DFT results

Co4P2RhSr [Immm] by PET-OMat-S (machine-learned potential) → transverse speed of sound in a polycrystal 3.085 km/s, elastic Debye temperature 423.6 K
AcTlSe2 [R-3m] by GGA-PBEsol → lowest optical phonon at the zone centre (negative if imaginary) 39.76 cm⁻¹
Ca2Cu11Ge4Zn [I4/mmm] by HSE06 hybrid DFT → energy of formation -0.21 eV per atom
CaGe2Zn3 [C2/m], (110) surface plane, film 7.8 angstroms in thickness by DFT-LDA (remark: doubtful: it includes the strain energy of another functional's geometry) → surface energy 0.86 J/m²